Simulation summary

With rev-vdW-DF2, we obtain for the reaction Ir(C2H4)2(acac)* → Ir(C2H4)(acac)* + C2H4* on Ir(111) precovered with 7.4 O per nm² (1.61 nm² cell, acac: acetylacetonate) (remark: this method missed its lab check on clean surfaces' barriers) an intrinsic activation energy of the surface step, from the adsorbed reactant of 1.05 eV. With RPBE//rev-vdW-DF2, we obtain for the reaction Ru(PhEt)(chd)* → Ru(cyclo[C(CH2CH2)CHCHCHCHCH])(chd)* + H* on Ru(10-15) precovered with 5.9 CO per nm² (1.69 nm² cell, PhEt: ethylbenzene, chd: 1,3-cyclohexadiene) (remark: a bond is so stretched that an adsorbate may be little more than its pieces; an adsorbate's ring lies on the surface, and has nearly left its metal; the reactant is unbound in this method, so this means little) an intrinsic activation energy of the surface step, from the adsorbed reactant of 1.08 eV. With r2SCAN+rVV10//rev-vdW-DF2, we obtain for the dissociation step CN(a) → C(a) + N(a) on Mo(321) with a pre-existing adlayer of 9.0 C atoms per nm² (A = 1.11 nm²) (remark: the same calculation in rev-vdW-DF2 missed its lab check on clean surfaces' barriers; the surface itself rearranges; the search may have missed a lower arrangement of the layer; may include a further rebuilding of the surface) an intrinsic activation energy of the surface step, from the adsorbed reactant of 1.56 eV, a reverse barrier referenced to the products adsorbed separately of 2.38 eV and a coverage-induced shift of the transition-state energy from its clean-surface value, both relative to the gas phase of 0.94 eV. With optB88-vdW//rev-vdW-DF2, we obtain for the dissociation of adsorbed EtCpH into adsorbed EtCp and H on Rh(100) (EtCpH: 1-ethylcyclopentadiene) (remark: the same calculation in rev-vdW-DF2 missed its lab check) an intrinsic activation energy of the surface step, from the adsorbed reactant of 0.21 eV and an energy of the activated complex relative to the reactant in the gas phase of -2.38 eV. Calculations on the reaction Al(N(CH3)2)3* → Al(N(CH3)2)2* + N(CH3)2* on Al-terminated RuAl(100) precovered with 22.3 Ru per nm² (A = 1.61 nm²) with RPBE//rev-vdW-DF2 (remark: the program warned about an electronic state; the search may have missed a lower arrangement of the layer) yield an intrinsic activation energy of the surface step, from the adsorbed reactant of 0.61 eV, an energy of the activated complex relative to the reactant in the gas phase of -1.36 eV and a coverage-induced shift of the transition-state energy from its clean-surface value, both relative to the gas phase of -0.85 eV.